{"formula": "AgInSiS4", "sg": "I-4", "case": "absolute temperature 300 K", "xc": "r²SCAN", "frequency below which phonons contribute 50% of κ_L [cm^-1]": 25, "frequency below which phonons contribute 90% of κ_L [cm^-1]": 70}